Formula	Case	Theory	Remark	Reverse-rate isotope ratio, H over D, at T = 125 °C	Reverse-rate isotope ratio, H over D, at T = 400 °C
a regular O atom near the interface of Al2O3 on cation-terminated In0.5Ga0.5As(001)	1.5 Å into the amorphous Al2O3 from interface 2, the lower cation-terminated (001) face of In0.5Ga0.5As against Al2O3, total charge +1, reaction: H in a bond of the channel → H on the interface's O	r2SCAN + harmonic transition-state theory	one path at one site in one model; the bonds that change differ from those named; the products have a lower arrangement; only H's modes are counted; no tunnelling; not checked against measurements	5.7	2.9
•Ge≡Ge3 defect near the SiO2/Ge(001) interface	0.7 Å into the Ge from interface 1, total charge 0, reaction: Ge• + NH3 → Ge-NH2 + H	r2SCAN + harmonic transition-state theory	one path at one site in one model; the released atom ends up bonded, not free; the bonds that change differ from those named; the end differs between HSE06 and r2SCAN; only H's modes are counted, with one too many at the saddle; no tunnelling; not checked against measurements	2.0	1.4